Computed values

Within rev-vdW-DF2, the reaction Co(acac)2* + O* → Co(acac)* + CH3C(O)2CHC(CH3)O* on Co(0001) (acac: acetylacetonate) (remark: this method missed its lab check; only an estimate, as no saddle converged) is found to have an energy barrier measured from the isolated adsorbed reactants of 2.49 eV.
Within HISS, near-interface N_O in an a-Al2O3/a-InGaZn4O7 stack (0.0 Å from interface 1 in a-Al2O3, coordinated by 2 Al and 2 Zn) (remark: one site in one model; not converged with the cell's size; the same calculation in HSE06 missed its lab check) is found to have a (+1/-1) charge transition level above the VBM of amorphous InGaZn4O7 of 2.07 eV.